formula  symmetry  system  functional  remark  result
amorphous mixed oxide of indium, gallium and zinc in the atomic proportions 5:1:6  -  O atom (bonded to 4 In; 3.70 Å from the defect) at interstitial H (charge +1; as a hydroxyl; nearest metals Zn at 2.4 Å, Zn at 2.5 Å, In at 2.5 Å, Zn at 2.5 Å and Ga at 2.6 Å)  r²SCAN  not checked against measurements; a learned potential made the glass; without the cell's charged background, about 0.2 eV higher per unit of positive charge; with the core hole its sign may differ  initial-state O 1s binding-energy shift (relative to its element's mean in the defect-free film) 0.41 eV; initial-state O 1s binding-energy shift (relative to the same atom without the defect) 0.12 eV
dissociation of adsorbed HBr into adsorbed Br and H on Si-terminated NbSi2(10-12)  -  -  rev-vdW-DF2  this method missed its lab check; the saddle is mainly another motion than the bond's breaking  activation barrier from the adsorbed reactant 0.10 eV; energy of the transition state relative to the gas-phase reactant -0.17 eV
theta-Al2O3  -  Mg incorporated on the Al sublattice, charge-state-specific ground-state geometry  HSEsol  the supercell may bias an open shell's anisotropy; not checked against measurements  slope of the formation energy with tensile biaxial strain in the (001) plane (charge 0) -118 meV/%; slope of the formation energy with tensile strain under uniaxial stress along [100] (charge 0) -24 meV/%
splitting of surface-bound CH3CH2OH into surface-bound CH3CHOH and H on the ruthenium (0001) surface already carrying 1.9 ethylcyclopentadienyl ligands per square nanometer  -  A = 1.59 nm²  rev-vdW-DF2  this method missed its lab check on clean surfaces' barriers; it binds differently on the clean surface; the clean surface's cell may differ in width  energy of the transition state less that on the clean surface, both relative to the gas 0.53 eV
a-SiO2 with a surface OH coverage of 4.1 per nm²  -  reaction [C5H13O2Si]* + Ru(PhEt)(Et-chd) → [C5H13O2Si]Ru(PhEt)* + Et-chd (Ru(PhEt)(Et-chd) = (1-ethyl-1,4-cyclohexadiene)(ethylbenzene)ruthenium) at a full inhibitor layer of trimethoxy(propyl)silane (bound by Si(nPr)(OMe)3 + H* → SiC5H13O2* + CH4O; 2.8 per nm²), 1.45 nm² supercell, gas pressure 10 Pa  transition-state theory on HSE06-D3(BJ)//r²SCAN+rVV10  not checked against measurements; from a constrained structure, not a true saddle; one patch of a glass that a learned potential made; the constraint may raise the top; the slab has a lower form; the true top may be higher; with estimated vibrations  log10 of the reaction probability per collision (250 °C) -30.5
charge-compensated Sc-doped tetragonal Hf0.5Zr0.5O2 (P42/nmc) with Sc on 18.8% of cation sites and vacancies on 4.69% of O sites  -  relaxed lattice parameters and positions (zero stress), one Hf13Zr13Sc6O61 SQS, no configurational averaging  LDA  the same calculation in r2SCAN+rVV10 missed its lab check; nearer to cubic than to tetragonal  mean static permittivity (at fixed strain) 30.8; lowest principal static permittivity (at fixed strain) 26.4; middle principal static permittivity (at fixed strain) 30.4; highest principal static permittivity (at fixed strain) 35.8
initially bare TiN(100), after replacing 8.4 N per nm² by 2 O each  -  removal of one surface atom as NO(g), 0.71 nm² cell  RPBE//r²SCAN+rVV10  not checked against measurements; a rebuilt layer, which a real surface needn't reach; an upper bound  removal energy (at the easiest site found, with any ligands taken from the surface) 8.24 eV
monoclinic ZrO2  -  O self-interstitial, charge -1, spin 1/2, about C1 symmetry, nucleus: O with 1 O at 2.04 Å and 3 Zr at 2.10 to 2.21 Å, 2.04 Å from the atom with the most spin  DD-PBE0 on HSE06 geometries  this charge is never the stable one  isotropic ¹⁷O hyperfine coupling a -49.4 MHz; axial ¹⁷O hyperfine coupling b (A∥ = a + 2b) -64.6 MHz; quadrupole coupling eQVzz/h of ¹⁷O -4.16 MHz; net spin on the atom (in its Voronoi cell) 0.386 electrons
zinc blende GaAs  -  interstitial F atom, q = -1  HSE  -  distance from F to Ga (the 4 nearest Ga) 2.32 Å; stretching force constant between F and Ga (the 4 nearest Ga) -1.0 eV/Å²; distance from F to As (the 6 nearest As) 2.90 Å; stretching force constant between F and As (the 6 nearest As) 1.8 eV/Å²
the gas-phase oxidative addition IrCl(CO)2 + SiH2Cl2 → IrH(SiHCl2)Cl(CO)2  -  -  ωB97X-D3(BJ)  -  Hirshfeld charge on the Ir in the first reactant 0.11 e; Si-H distance (reacting bond in the second reactant) 1.47 Å; Si-H Mayer bond order (reacting bond in the second reactant) 0.94; Hirshfeld charge on the Si in the second reactant 0.35 e
AlN(0001), with NH2 on three in four of the top Al atoms and NH3 on the rest, carrying the product of Mo(CO)6 → Mo(CO)5* + CO  -  reaction Mo(CO)5* + H2 → Mo(CO)4(H2)* + CO, 1.00 nm² cell  r²SCAN+rVV10  not checked against measurements; a lower path may exist; the ligand could probably leave far faster unaided; the polar slab has an unscreened field; the saddle may be that of another motion  activation barrier (from the adsorbed state) 1.46 eV; transition-state energy (relative to the separated reactants) 1.38 eV
Si(100)-(2×1):H with one H on each dimer atom  -  etch step (*Ge)2(*GeH)SiF + HF(g) → (*Ge)(*GeH)SiF2 + *GeH (HF breaking the Si-Ge back bond; Ge in place of three of the site's Si neighbours), cell area 1.18 nm²  r²SCAN+rVV10  this method missed its lab check on barriers  activation barrier (from the adsorbed state) 1.47 eV; transition-state energy (relative to the separated reactants) 1.10 eV; reverse barrier 1.86 eV
Cu(111) under a methylated silica monolayer that faces it with 4 methyl groups per Si8O12 cell  -  a model of a low-k dielectric  r²SCAN+rVV10  not checked against measurements; an idealized interface  work of adhesion 0.193 J/m²
gaseous MoOClI  -  name: chloroiodooxomolybdenum  ωB97M-V//ωB97X-D3(BJ)  -  Mo 4d share of the extra electron's orbital in the relaxed anion 77 %; Mo 5s share of the extra electron's orbital in the relaxed anion 18 %; root-mean-square radius of the extra electron's orbital in the relaxed anion 1.5 Å
a-In-Zn-O (cation ratio In:Zn = 1:5)  -  O atom (neighbours Zn at 1.99 Å (which has 4 O), Zn at 2.06 Å (5 O), In at 2.10 Å (5 O), In at 2.19 Å (4 O); 3.26 Å from the defect) at an O vacancy (charge +1; the missing O was bonded to 2 In and 2 Zn; nearest metals In at 2.0 Å, Zn at 2.1 Å, In at 2.5 Å, Zn at 2.6 Å and Zn at 3.4 Å)  LAK on r²SCAN geometries  not checked against measurements; a learned potential made the glass; it may ionize in a larger cell; this form is never the stable one in HSE06  isotropic ¹⁷O hyperfine coupling -87.0 MHz; principal ¹⁷O hyperfine value (smallest in size) -77.0 MHz; principal ¹⁷O hyperfine value (middle in size) -77.0 MHz; principal ¹⁷O hyperfine value (largest in size) -107 MHz
free-standing (100) film of 6 cation layers cut from body-centred tetragonal (P42/mnm) ZnO  -  indices based on a 5.5 × 5.5 × 3.3 Å unit cell, bare surfaces  one-shot HSE06 on r²SCAN+rVV10 orbitals and geometries  this method missed its lab check; the k-mesh can miss a band edge  ionisation energy (from the bulk band edge, mean of both faces) 7.17 eV
the gas-phase ion-pair formation e⁻ + NH2Cl → NH2⁺ + Cl⁻ + e⁻  -  -  ωB97M-V//ωB97X-D3(BJ)  not checked against measurements  thermochemical threshold energy at 0 K 10.13 eV
gaseous GaMe3(NH3)  -  name: amminetrimethylgallium  ωB97M-V without VV10//ωB97X-D3(BJ)  not checked against measurements  mean static electronic polarizability 12.3 Å³
reaction Al(acac)(CH3)2* → Al(acac)(CH3)* + CH3* on Al/Rh-terminated RhAl(110)  -  acac: acetylacetonate  RPBE//rev-vdW-DF2  this method puts whole depositions too far uphill  reaction energy (each species adsorbed separately) -0.43 eV
reaction Al(N(CH3)2)3I* → Al(N(CH3)2)2I* + N(CH3)2* on Al-terminated θ-CuAl2(001)  -  -  RPBE//rev-vdW-DF2  this method puts whole depositions too far uphill  reaction energy (each species adsorbed separately) -0.40 eV
amorphous Si46N32C26H28 (SiCN:H, [H] = 21 at.%)  -  one NH3 molecule, lowest-energy site in one cell, centered 1.89 Å from the nearest atom of the pristine glass, shortest H–H contact 1.30 Å  rev-vdW-DF2 on r²SCAN+rVV10 geometries  not checked against measurements; the glass is a bond-switching model; bonds of the glass change; for the intact gas, which may also react with the glass  solution energy (from the free gas, negative if bound) -0.44 eV
free-standing rutile (P42/mnm) TiO2(110) slab with 4 cation layers  -  clean film held at +2% biaxial lattice strain  one-shot HSE06 on r²SCAN+rVV10 orbitals and geometries  not checked against measurements  surface energy (mean of both faces, relative to the equally strained crystal) 0.47 J/m2
amorphous mixed oxide of indium, gallium and zinc in the atomic proportions 1:3:6  -  O atom (of a hydroxyl; neighbours Zn at 1.97 Å (which has 4 O), In at 2.15 Å (5 O); H at 0.970 Å; 0.97 Å from the defect) at interstitial H (charge +1; as a hydroxyl; nearest metals Zn at 2.5 Å, In at 2.5 Å, Zn at 2.8 Å, In at 2.8 Å and Zn at 2.8 Å)  r²SCAN  such values missed their lab check; a learned potential made the glass; the sign means little, as η is near 1  quadrupole coupling C_Q of ¹⁷O -7.19 MHz; field-gradient asymmetry η 0.88
amorphous mixed oxide of indium, gallium and zinc in the atomic proportions 2:1:2  -  Zn atom (bonded to 4 O; 3.78 Å from the defect) at an O vacancy holding two H (charge +2; as one H on metal and a hydroxyl; the missing O was bonded to 1 In, 1 Ga and 2 Zn; nearest metals Zn at 1.8 Å, Zn at 2.0 Å, Ga at 2.2 Å, In at 2.9 Å and Zn at 3.3 Å)  LAK on r²SCAN geometries  such values missed their lab check; a learned potential made the glass  quadrupole coupling C_Q of ⁶⁷Zn 16.9 MHz
V_O defect in amorphous In-Ga-Zn oxide, In/Ga/Zn = 2/1/3  -  -  DD-PBE0 + transition-state theory with r²SCAN prefactors  a learned potential made the glass; not checked against measurements  standard deviation over samples of the activation energy of the defect's diffusivity (charge +2, 100 to 400 °C) 0.27 eV
Hf0.5Zr0.5O2 with the monoclinic P21/c structure, La acceptors on 6.25% of the cation sublattice, O-site vacancies (1.56%) providing charge compensation  -  polar-phase (001) in-plane lattice, ε_∥ = -1%, this phase in its lowest-energy epitaxial orientation, single quasirandom Hf15Zr15La2O63 supercell  r²SCAN+rVV10  -  mean Bader charge of La 2.13 e; mean Bader charge of Hf 2.71 e; mean Bader charge of Zr 2.67 e; mean Bader charge of O -1.35 e
Si-terminated hexagonal MoSi2(10-11) with adsorbed SiBr2Cl2  -  -  rev-vdW-DF2  this method missed its lab check on binding energies  harmonic free energy of adsorption at 10 Pa (200 °C) 0.80 eV; harmonic free energy of adsorption at 10 Pa (300 °C) 1.06 eV; harmonic free energy of adsorption at 10 Pa (400 °C) 1.31 eV
crystalline InGaZnO4 (R3m) at a substitutional Se doping level of 3.1×10²¹/cm³ (O-site fraction 6.25%)  -  crystal with Ga and Zn in separate layers, periodic array of neutral dopants, site beside 1 Ga and 3 Zn, at the undoped r2SCAN lattice, site symmetry 3m, no spin-orbit coupling  r²SCAN  not checked against measurements; another form is close in energy, and other methods may prefer it  band velocity relative to the undoped band's (corrected for the array's band folding, conduction band, at the level that one electron per dopant would reach) 0.99; spectral weight kept by the unfolded band (conduction band, at the level that one electron per dopant would reach) 86 %; share of the band on Se (conduction band, at the level that one electron per dopant would reach) 2.5 %; share of the band on the replaced atom before doping (conduction band, at the level that one electron per dopant would reach) 2.6 %
gas-phase reaction CH3CH(CH3)NCHCHNC(CH2)CH3 → CH3CHNCHCHNC(CH2)CH3 + CH3  -  -  a collision-limit estimate on CCSD(T)//PBE0-D3(BJ) with Lindemann falloff  not checked against measurements  log10 of an upper bound on the rate constant in s⁻¹ (300 °C, in 100 Pa of N2) -8.4
Cu  Fm-3m, no. 225  (111) cleavage through a layer of substitutional Hf on Cu sites, 4.52 Hf atoms/nm² (1 per 4 primitive surface cells), charge-neutral supercell, cleaved between atomic layers 2.06 Å apart  RPBE on rescaled r²SCAN geometries  the same calculation in r2SCAN missed its lab check  change in the relaxed work of separation per Hf atom (its segregation energy from the crystal to the new surface, negative if it embrittles) -0.12 eV; relative change in the relaxed work of separation (from the pure crystal's) -3.7 %
gas-phase dissociation ZnCl(dmp) → Zn(dmp) + Cl  -  dmp: 3-dimethylaminopropyl  PBE0-D3(BJ)//ωB97X-D3(BJ)  not checked against measurements  bond dissociation energy at 0 K 4.85 eV
GaSe-like GaTe monolayer supported by a monolayer of polar α-phase In2Se3  -  1×1 on 1×1 cells, the polar layer strained to fit, the polar layer's dipole away from GaSe-type GaTe, which lies on its sixfold side  r²SCAN+rVV10  not checked against measurements  calculated band gap 0.30 eV